First-principles data

SnZrSe<sub>4</sub>, 2D sheet
functional: GGA-PBE
work function φ: 5.87 eV

Ti<sub>2</sub>NbSr<sub>3</sub>O<sub>9</sub> in P4/mmm
functional: MACE-MPA-0 (machine-learned potential)
mean atomic volume: 12.8 Å3/atom

Al<sub>8</sub>Co<sub>2</sub>MgCa in Cmmm
functional: LDA
formation enthalpy: -0.31 eV atom⁻¹

WTaO<sub>4</sub> in P-6m2, ε<sub>biax</sub> = -0.75% in the (0001) plane
functional: r²SCAN+SOC
electronic density of states near the Fermi level (within about 0.2 eV): 0.475 states/eV per atom

SnSi5 in Imm2
functional: optB86b-vdW
remark: doubtful
CBM effective mass: 0.27 m₀

TiTaHf<sub>2</sub>O<sub>8</sub> in P-4m2
functional: GGA-PBE
remark: doubtful
electronic density of states near the Fermi level (within about 0.4 eV): 0.306 states/eV per atom
spin polarisation of the electronic states near the Fermi level: 53.12 %

ReMo<sub>2</sub>HfS<sub>8</sub> in P3m1, -3% strain applied along the [0001] axis
functional: LDA
net magnetization: 0.00 μB/atom

AlNi<sub>6</sub>Pd in P4/mmm
functional: GGA-PBE
net magnetization: 0.27 μB/atom